DFT results

trigonal SnBr₂ (space group P3̄m1), free-standing 2D crystal, layer number N = 1 by MS-PBEl -> electron affinity 3.93 eV
Rb2MgHF3 (space group Immm), (100) surface, 10.1 Å film by HSE -> electron affinity 0.68 eV
orthorhombic RbSrCl₃ (space group Pnma), (001) surface, 3.8 Å thick film by r²SCAN -> electron affinity 1.57 eV
monoclinic RhSbS₃ (space group P2₁/m), free-standing 2D crystal, layer number N = 1 by r2SCAN+D3(BJ)+SOC -> electron affinity 4.74 eV
monoclinic LiFeAl₂O₆ (space group C2/m), (010) surface, 4.2 Å thick film by HSE (remark: not the ground state) -> electron affinity 4.79 eV
In₄NP₃, slab cut parallel to the (112̄0) plane, approximately 10 Å thick, with Sb on the outermost P sites by HISS -> electron affinity 3.98 eV
In3Ga2PSb4 (space group Imm2), (100) surface, 8.8 Å film by GGA-PBEsol -> electron affinity 4.06 eV
orthorhombic MgNb₂S₄ (space group Pnnm), (100) surface, 5.7 Å thick film by HISS -> electron affinity 3.70 eV
rhombohedral Ga₄AlP₃As₂ (space group R3m), (112̄0) surface, 7.8 Å thick film by TM -> electron affinity 4.15 eV
AuCoF₆, neutral vacant F site (site 2 of 3) in a sheet, 32-atom simulation cell by r²SCAN (remark: doubtful) -> electron affinity 7.42 eV
rhombohedral RbK₄CuSb₂ (space group R3̄m), (112̄0) surface, 11.8 Å thick film by HSEsol -> electron affinity 1.93 eV
CaO2 (space group Immm), (001) surface, 9.1 Å film by HSEsol -> electron affinity 0.95 eV
trigonal CeTi₂O₆ (space group P3̄1m), (112̄0) surface, 10.1 Å thick film by HSE -> electron affinity 4.39 eV
monoclinic ZnWO₄ (space group P2₁/c), (010) surface, 9.3 Å thick film by HISS -> electron affinity 4.05 eV
monoclinic LiTlZnSe₂ (space group C2/m), (110) surface, 11.6 Å thick film by SG4 -> electron affinity 3.34 eV
rhombohedral ordered Cd₀.₈Zn₀.₂Se (space group R3m), (112̄0) surface, 6.3 Å thick film by LDA -> electron affinity 4.32 eV